Computed values

When Sr5Ga6O14 (space group P2_1/c, monoclinic) is calculated with r2SCAN, the elastic constant C46 is 2.9 GPa.
When Sc2PtCu2 (space group Immm, orthorhombic) is calculated with r2SCAN, the ΔHf is -0.6 eV/atom.
We ran r2SCAN on CaCoSi3 (space group I4mm, tetragonal) and found that its atomic volume is 16 Å3/atom.
When MgTi2O4 (space group P1) is calculated with r²SCAN+U shifted to the HSE06 gap, the computed absorption threshold measured from the band-gap energy is 0.22 eV, the lowest photon energy with direct absorption coefficient α_dir ≥ 10 μm⁻¹ is 2.51 eV, the α_dir(589 nm) is 0.00 per μm and the ideal solar cell efficiency for a 0.5 μm thick absorber with direct absorption only is 14.5 %.